Simulation summary

w-AlN, interstitial N next to Ga at the Al position (Nᵢ–Ga_Al), charge state +3, C1 symmetry / RPBE at r²SCAN's lattice (remark: the structure may be metastable in r2SCAN) / bond length N-N (at the defect) 1.143 Å
amorphous indium gallium oxide with an atomic In:Ga ratio of 1:1, H atom (neighbours In at 1.89 Å (which has 4 O), In at 1.99 Å (5 O); nearest O at 2.59 and 2.83 Å) at an O vacancy holding one H (charge 0; as H on metal; the missing O was bonded to 2 In and 1 Ga; nearest metals Ga at 2.0 Å, In at 2.0 Å, In at 2.1 Å, In at 3.7 Å and Ga at 3.7 Å) / LAK on r²SCAN geometries (remark: a learned potential made the glass; it may ionize in a larger cell; this form is never the stable one in HSE06) / net s spin on the atom (in its PAW sphere) 0.032 electrons
zircon (ZrSiO₄), Mn at the Si position (Mn_Si) / r²SCAN with HSE06 band edges (remark: less sure for a partly filled d or f shell; a lower state may be missing; a charge may not be stable; the carriers may be the host's own; the host's gap may be too narrow; this method missed its lab check) / transition level above valence band (+3/+2) 0.09 eV / transition level below conduction band (+3/+2) 6.36 eV
pristine GaN(10-10), ordered monolayer of the thiol C6H5F9S (R-SH → RS* + H*, R = 1H,1H,2H,2H-perfluorohexyl, H* on a surface anion), grafting density 2.03 molecules/nm², 1 per simulation cell / optB88-vdW on rev-vdW-DF2 geometries (remark: this kind of calculation missed its lab check; such changes were mostly too negative) / change in work function on coating (the step in the vacuum level, with no band bending) 0.63 eV
interstitial B at the Σ11 (113)[1-10] symmetric tilt grain boundary in fluorite NiSi2, one solute atom per 0.72 nm² / r²SCAN (remark: not checked against measurements; may depend strongly on the coverage; the cut leaves faces that lie above the crystal's plain ones) / Rice-Wang change in the work of separation per solute atom (negative if embrittling) (solute at its most stable site on either fracture surface) 0.24 eV / change in the work of separation per area (solute at its most stable site on either fracture surface) 0.05 J/m²
gaseous HfHF2, name: difluorohydridohafnium / binary-encounter-Bethe (BEB) theory on G0W0 levels//ωB97X-D3(BJ) (remark: not checked against measurements) / total electron-impact ionization cross section at 50 eV 6.58 Å² / total electron-impact ionization cross section at 70 eV 7.16 Å² / total electron-impact ionization cross section at 100 eV 7.22 Å² / total electron-impact ionization cross section at 200 eV 6.14 Å² / total electron-impact ionization cross section at 500 eV 3.85 Å² / total electron-impact ionization cross section at 1000 eV 2.41 Å²
an O vacancy in amorphous Ga2O3, 180-atom sample no. 5 / HISS + transition-state theory with r²SCAN prefactors (remark: a learned potential made the glass; not checked against measurements) / log10 of the diffusivity's Arrhenius prefactor in cm²/s (charge +2, 100 to 400 °C) -0.5
MgCp2 adsorbed on bare rutile TiO2(110), coverage 0.87 per nm², reacted: split into MgC5H5 (on O) and C5H5 (on Ti), 5 Mg-C bonds opened / RPBE-D3//r²SCAN+rVV10 (remark: not checked against measurements; depends on the slab's thickness; other products may be lower) / reactive adsorption energy from the gas (negative if exothermic) -1.71 eV
Ta at the coincidence interface of Rh(111) with N-terminated wurtzite AlN(000-1), one solute atom per 0.75 nm², matched at 4:3 surface cells, rotated by 30°, AlN strained by -0.1% and -0.1% / PBEsol (remark: not checked against measurements; an idealized interface, with no sites tried inside the AlN) / segregation energy from a substitutional site in bulk Rh (negative if bound) (most stable site) -0.89 eV
SiHCl₃* → SiHCl₂* + Cl* on Si-precovered Co/Si-terminated CoSi(100) (13.7 Si/nm²), lateral cell area: 1.17 nm² / rev-vdW-DF2 (remark: the saddle is mainly another motion than the bond's breaking) / Si-Cl distance in the transition state (breaking bond) 2.18 Å / magnitude of the transition state's imaginary frequency (rigid slab) 28 cm-1 / net Bader charge on the adsorbate in the transition state -0.46 e / zero-point correction to the forward barrier -0.02 eV
Si(110) slab with the remaining surface sites capped by H atoms, reaction Br* + H* → HBr(g) (recombinative desorption) at two top atoms that face each other across a trough (Si-Br and Ge-H), lateral cell size 1.25 nm² / r²SCAN+rVV10 (remark: its k-points omit Γ, so the gap may be too wide) / calculated gap of the thin slab with its surface states (before the step) 2.07 eV / calculated gap of the thin slab with its surface states (after the step, with any gaseous product gone) 1.03 eV
NiAl (Pm-3m, no. 221), random distribution of P on the Al sublattice, c = 6.1/100 per lattice site, or 12% relative to Al sites only / PBEsol / density of states at the Fermi level 0.35 states/(eV atom)
interstitial hydrogen close to the interface of a-HfO₂ on 1L MoS₂, amorphous HfO₂ layer, 0.5 Å away from interface 2, bonded to 1 oxygen when the charge is +1 and to 1 sulfur when it is -1 / r²SCAN+rVV10 (remark: one site in one model; one charge is only metastable; the same calculation in HSE06 missed its lab check) / transition level above valence band of monolayer MoS2 (+1/-1) 2.62 eV
otherwise clean Ge(001)-2×1, reaction Si2H5* → SiH2* + SiH3* (decomposition of an adsorbed fragment; the group's SiH3 moves to a surface Ge atom that is bonded to its site, and its Si atom bonds to a surface Ge atom that is bonded to its site) at neighbouring atoms of two dimers in one row (Ge-Si2H5 and Ge-H), 2.56 nm² cell / r²SCAN+rVV10 / Si-Ge distance at the transition state (a bond that the reaction forms, shorter of two) 2.75 Å / Si-Ge distance at the transition state (a bond that the reaction forms, longer of two) 2.78 Å / Si-Si distance at the transition state (a bond that the reaction breaks) 2.52 Å / lower bound on the transition state's imaginary frequency 77 cm-1
the reaction HfCpNCl* → HfCpCl* + N* on Hf/N-terminated HfN(100) / RPBE//rev-vdW-DF2 (remark: this method puts whole depositions too far uphill) / reaction energy (each species adsorbed separately) 2.11 eV
B4 ZnO, Te at the O position (Te_O), charge +1, spin 1/2, about C1 symmetry, nucleus: O with 4 Zn at 1.95 to 1.99 Å, 3.42 Å from the atom with the most spin / HSE06 / principal ¹⁷O hyperfine value (smallest in size) -6.01 MHz / principal ¹⁷O hyperfine value (middle in size) -6.05 MHz / principal ¹⁷O hyperfine value (largest in size) -23.4 MHz / core-polarization part of the isotropic ¹⁷O hyperfine coupling 4.85 MHz
gaseous MgBr, name: magnesium monobromide / binary-encounter-Bethe (BEB) theory on Hartree-Fock orbitals with an ωB97M-V threshold (remark: this method missed its lab check) / peak total electron-impact ionization cross section 7.92 Å²
Ni at the Σ13 symmetric tilt grain boundary of fcc Cu with boundary plane (431) and tilt axis [-111], ground-state solute position, one solute per 0.98 nm² of boundary / r²SCAN / shortest Ni-Cu distance from the solute 2.42 Å / Bader charge of the Ni solute -0.09 e / Voronoi volume of the Ni solute 11.1 Å³
A-La₂O₃, Y at the La position next to Al at the La position (Y_La–Al_La), charge 0, atom: O with 1 Al at 1.79 Å, 2 La at 2.49 to 2.51 Å and 1 Y at 2.60 Å, 1.8 Å from the defect / HSE06 ΔSCF on r²SCAN geometries (remark: such values missed their lab check) / core-level O 1s binding-energy shift (relative to the same site in the perfect crystal) 0.43 eV / core-level O 1s binding-energy shift (relative to the mean over O's sites in the perfect crystal) 0.56 eV
HfZrO4 (Pc), F on O's site next to Mg on Hf's site, polar orthorhombic phase, Hf and Zr in alternate (001) planes, charge 0, spin 1/2, on the O site with 1 Hf and 2 Zr at a mean 2.11 Å, about C1 symmetry, nucleus: O with 2 Hf at 2.02 to 2.21 Å and 1 Zr at 2.17 Å, 2.6 Å from the atom with the most spin / r²SCAN on HSE06 geometries (remark: this charge is never the stable one) / quadrupole coupling eQVzz/h of ¹⁷O 1.69 MHz / net spin on the atom (in its Voronoi cell) 0.090 electrons
alpha-Al₂O₃ (R-3c, no. 167), Pt interstitial (Ptᵢ), M_tot = 0 μ_B at q = 0, M_tot = 1 μ_B at q = -1, metastable state at q = 0 / HSE06 (remark: one charge is never the lowest (negative U); one vibration describes it poorly; such values missed their lab check) / Huang Rhys factor (charge 0, from the geometry of charge -1) 53 / effective phonon energy (charge 0, along the 0/-1 configuration coordinate) 21 meV / effective phonon energy (charge -1, along the 0/-1 configuration coordinate) 25 meV / emission width at 0 K (hole capture at charge -1) 0.54 eV
gaseous GeCl4(NMe3), name: tetrachloro(trimethylamine)germanium / binary-encounter-Bethe (BEB) theory on Hartree-Fock orbitals with an ωB97M-V threshold (remark: this method missed its lab check) / peak total electron-impact ionization cross section 25.0 Å²
surface dissociation step O₂(ad) → 2 O(ad) on rhodium(211) with a pre-existing oxygen coverage of 7.5 atoms per nm², lateral cell area: 1.07 nm² / rev-vdW-DF2 (remark: not checked against measurements; an adsorbed state may be short-lived) / reaction energy (each species adsorbed separately) -1.35 eV
BN (F-43m, no. 216), O at the N position next to C at the B position (O_N–C_B), charge -1, Cs symmetry, atom: the defect's C, with 2 N and 1 B as neighbours / r²SCAN / on-site force constant (stiffest axis, with all other atoms held) 49.7 eV/Å² / on-site force constant (middle axis, with all other atoms held) 46.4 eV/Å² / on-site force constant (softest axis, with all other atoms held) 19.1 eV/Å²
gaseous WCl5(OiPr), name: pentachloro(isopropoxo)tungsten / binary-encounter-Bethe (BEB) theory on G0W0 levels//ωB97X-D3(BJ) (remark: not checked against measurements) / electron-impact ionization rate coefficient (Maxwellian electrons, kT = 2 eV) 6.3e-16 m³/s / electron-impact ionization rate coefficient (Maxwellian electrons, kT = 3 eV) 5.9e-15 m³/s / electron-impact ionization rate coefficient (Maxwellian electrons, kT = 5 eV) 4.2e-14 m³/s / electron-impact ionization rate coefficient (Maxwellian electrons, kT = 10 eV) 2.2e-13 m³/s
MgO with a hydroxylated (111) face carrying bridging OH at an areal density of 13.1 nm⁻², C atom (in C5H5MgO3; bonded to H, 2 C and Mg) of the adsorbed product of the step O-Mg(C5H5)* + O3 → O-Mg(C5H5O3)* (earlier: MgCp2 binds at O-H and loses Cp as CpH), at a coverage of 1.09/nm² / HSE06 ΔSCF on r²SCAN+rVV10 geometries (remark: its lab check passed, but had no case like this; the product may have lower forms) / core-level C 1s binding energy (from the vacuum level of the adsorbate-free surface, calibrated to one measured line) 286.61 eV
Li on W's site in amorphous W39Si23N38, mean over sites / PBEsol on r²SCAN geometries (remark: not checked against measurements; a learned potential made the glass) / substitution energy (against bulk Li and bulk W) -0.44 eV
dangling bond on an N atom bonded to two Ga and one Al, near Si₃N₄/polar-Al₀.₂₅Ga₀.₇₅N interfaces, 0.9 Å into the Al0.25Ga0.75N from interface 2, the N face, (000-1), of Al0.25Ga0.75N against Si3N4, total charge +1, reaction: N-H + H on an anion → bare N + H2 / HISS (remark: one path at one site in one model; a lower spin state wasn't relaxed; not checked against measurements) / forward barrier 6.06 eV
reaction Pt(MeCp)(CH3)3(g) + 26 O3(g) → Pt(s) + 9 CO2(g) + 26 O2(g) + 8 H2O(g) / r²SCAN+rVV10//rev-vdW-DF2 (remark: this method missed its lab check, putting depositions too far uphill) / electronic reaction energy -101.38 eV / reaction free energy with each gas at 1 bar (200 °C) -111.70 eV / reaction free energy with each gas at 1 bar (300 °C) -113.95 eV / reaction free energy with each gas at 1 bar (400 °C) -116.15 eV
amorphous mixed oxide of indium, gallium and zinc in the atomic proportions 1:4:1, O atom (neighbours In at 2.08 Å (which has 5 O), In at 2.12 Å (5 O), In at 2.12 Å (6 O); 2.32 Å from the defect) at an O vacancy (charge +2; the missing O was bonded to 3 In and 1 Ga; nearest metals In at 2.4 Å, In at 2.5 Å, In at 2.5 Å, Ga at 2.5 Å and Ga at 3.2 Å), smeared by 1 eV, energy axis anchored to the peak position measured for ZnO / LAK with a full core hole on r²SCAN geometries (remark: not checked against measurements; a learned potential made the glass; includes a lasting rearrangement of the glass) / peak cross-section of the O K-edge absorption (1st of 2 peaks) 1.40 Mb / peak cross-section of the O K-edge absorption (2nd of 2 peaks) 0.68 Mb
amorphous gallium zinc oxide with an atomic Ga:Zn ratio of 1:2, O atom (neighbours Ga at 1.87 Å (which has 4 O), Zn at 1.97 Å (4 O), Zn at 2.03 Å (4 O), Zn at 2.43 Å (5 O); 2.29 Å from the defect) at an O vacancy (charge +2; the missing O was bonded to 1 Ga and 2 Zn; nearest metals Zn at 2.0 Å, Ga at 2.0 Å, Zn at 2.2 Å, Ga at 3.2 Å and Zn at 3.2 Å), smeared by 1 eV, energy axis anchored to the peak position measured for ZnO / r²SCAN with half a core hole (remark: not checked against measurements; a learned potential made the glass; includes a lasting rearrangement of the glass) / peak cross-section of the O K-edge absorption (1st of 2 peaks) 1.19 Mb / peak cross-section of the O K-edge absorption (2nd of 2 peaks) 0.99 Mb
surface reaction cyclo[CH(SiH₃)CHCHCHCH]* -> cyclo[CH(SiH₂)CHCHCHCH]* + H* on Si-terminated ZrSi₂(021) (cell setting with c < a < b) / rev-vdW-DF2 (remark: this method missed its lab check; the barrier may be too low, as DFT didn't follow the whole path) / activation barrier from the adsorbed reactant 0.52 eV / energy of the transition state relative to the gas-phase reactant -0.83 eV